{"compound": "FeS", "system": "2D slab, lattice parameters set to FeSe values", "method": "MS2", "remark": "doubtful", "near-Fermi-level density of states (DOS, window half-width ≈ 0.2 eV) [states/eV per atom]": 0.462}
{"compound": "BaSrPt2As2", "space_group": "P-3m1", "method": "PBEsol", "near-Fermi-level density of states (DOS, window half-width ≈ 0.2 eV) [states/eV per atom]": 0.655}
{"compound": "Ti3V2CN4", "space_group": "R-3m", "system": "+2.4% uniaxial strain along [11-20], other dimensions held", "method": "LDA", "near-Fermi-level density of states (DOS, window half-width ≈ 0.2 eV) [states/eV per atom]": 0.506, "E_strain [meV/atom]": 8.941, "uniaxial stress σ (positive in tension) [GPa]": 13.45}
{"compound": "MoReS3Te", "space_group": "P3m1", "system": "-1.5% biaxial strain in the (0001) plane", "method": "PBE", "near-Fermi-level density of states (DOS, window half-width ≈ 0.2 eV) [states/eV per atom]": 0.303}
{"compound": "NbWSe4", "space_group": "P-6m2, no. 187", "system": "(0001) plane strained biaxially by +1.2%", "method": "PBE+D3(BJ)", "near-Fermi-level density of states (DOS, window half-width ≈ 0.2 eV) [states/eV per atom]": 0.469, "E_strain [meV/atom]": 3.548, "average of the two in-plane principal stresses (tension taken as positive) [GPa]": 2.458}
{"compound": "ordered Sn0.5Ge0.5", "space_group": "I-4m2, no. 119", "method": "revPBE", "near-Fermi-level density of states (DOS, window half-width ≈ 0.2 eV) [states/eV per atom]": 0.454, "Fermi velocity averaged over the Fermi surface [10⁵ m/s]": 12.08}
{"compound": "TiCrP", "space_group": "P-62m, no. 189", "method": "LDA", "near-Fermi-level density of states (DOS, window half-width ≈ 0.2 eV) [states/eV per atom]": 0.535}
{"compound": "antiperovskite Cr3GaN", "method": "r2SCAN", "near-Fermi-level density of states (DOS, window half-width ≈ 0.2 eV) [states/eV per atom]": 0.906}
{"compound": "Ti6GaBSb", "space_group": "P-6", "method": "WC", "near-Fermi-level density of states (DOS, window half-width ≈ 0.2 eV) [states/eV per atom]": 0.683}
{"compound": "W2RhCo5", "space_group": "Amm2", "system": "+1% biaxial strain in the (100) plane", "method": "PBEsol", "near-Fermi-level density of states (DOS, window half-width ≈ 0.2 eV) [states/eV per atom]": 0.699, "spin polarization P close to the Fermi level [%]": -14.00, "largest on-site spin moment [μB]": 0.445, "average of the two in-plane principal stresses (tension taken as positive) [GPa]": 5.750}
{"compound": "Pt4GeSi3", "space_group": "R3m", "method": "PBEsol", "near-Fermi-level density of states (DOS, window half-width ≈ 0.2 eV) [states/eV per atom]": 0.236}
{"compound": "orthorhombic NiGe", "system": "-0.5% strain applied along the [001] axis", "method": "LDA", "near-Fermi-level density of states (DOS, window half-width ≈ 0.2 eV) [states/eV per atom]": 0.287, "E_strain [meV/atom]": 0.132, "uniaxial stress σ (positive in tension) [GPa]": -0.605}
{"compound": "TiMoS3Se", "space_group": "P3m1, no. 156", "method": "LDA (VWN)", "remark": "doubtful", "near-Fermi-level density of states (DOS, window half-width ≈ 0.2 eV) [states/eV per atom]": 0.215}
{"compound": "PbNbO3", "space_group": "Pm-3m, no. 221", "method": "PBEsol", "near-Fermi-level density of states (DOS, window half-width ≈ 0.2 eV) [states/eV per atom]": 0.393}
{"compound": "Nb", "space_group": "Im-3m, no. 229", "method": "PBE", "near-Fermi-level density of states (DOS, window half-width ≈ 0.2 eV) [states/eV per atom]": 1.539, "Fermi velocity averaged over the Fermi surface [10⁵ m/s]": 5.524}
{"compound": "NbWS3Te", "space_group": "P3m1, no. 156", "system": "lattice parameters set to NbVS3Te values", "method": "r2SCAN", "near-Fermi-level density of states (DOS, window half-width ≈ 0.2 eV) [states/eV per atom]": 0.458}
{"compound": "Re2S3Te", "space_group": "P3m1", "method": "vdW-DF-C09", "near-Fermi-level density of states (DOS, window half-width ≈ 0.2 eV) [states/eV per atom]": 0.812, "largest on-site spin moment [μB]": 0.000}
{"compound": "PtNiGe2", "space_group": "Pmc21", "system": "+1% uniaxial strain along [001]", "method": "PBE", "near-Fermi-level density of states (DOS, window half-width ≈ 0.2 eV) [states/eV per atom]": 0.303, "E_strain [meV/atom]": 0.587, "uniaxial stress σ (positive in tension) [GPa]": 1.177}
{"compound": "Hf2Ti2C3N", "space_group": "R3m, no. 160", "system": "+1.6% strain applied along the [1-100] axis", "method": "PBE", "near-Fermi-level density of states (DOS, window half-width ≈ 0.2 eV) [states/eV per atom]": 0.189, "E_strain [meV/atom]": 3.802, "uniaxial stress σ (positive in tension) [GPa]": 6.796}
{"compound": "BaNi2P2", "space_group": "I4/mmm, no. 139", "system": "+2% (001) biaxial strain, out-of-plane dimension fixed", "method": "PBEsol+SOC", "near-Fermi-level density of states (DOS, window half-width ≈ 0.2 eV) [states/eV per atom]": 0.733}
{"compound": "WReO6", "space_group": "P4/mmm", "system": "at 3 GPa", "method": "PBE", "near-Fermi-level density of states (DOS, window half-width ≈ 0.2 eV) [states/eV per atom]": 0.170}
{"compound": "ordered Mg0.5Zn0.5", "space_group": "P-6m2, no. 187", "system": "(0001) plane strained biaxially by +0.75%", "method": "PBEsol", "near-Fermi-level density of states (DOS, window half-width ≈ 0.2 eV) [states/eV per atom]": 0.297, "Fermi velocity averaged over the Fermi surface [10⁵ m/s]": 10.84, "E_strain [meV/atom]": 0.677, "average of the two in-plane principal stresses (tension taken as positive) [GPa]": 0.596}
{"compound": "MgZrRuIn", "space_group": "P4mm, no. 99", "system": "+3% strain applied along the [110] axis", "method": "PBEsol", "near-Fermi-level density of states (DOS, window half-width ≈ 0.2 eV) [states/eV per atom]": 0.471, "Fermi velocity averaged over the Fermi surface [10⁵ m/s]": 4.365, "E_strain [meV/atom]": 6.283, "uniaxial stress σ (positive in tension) [GPa]": 3.648}
{"compound": "GaTe", "space_group": "P6_3/mmc, no. 194", "system": "lattice parameters set to GaSe values", "method": "LDA", "near-Fermi-level density of states (DOS, window half-width ≈ 0.2 eV) [states/eV per atom]": 0.045}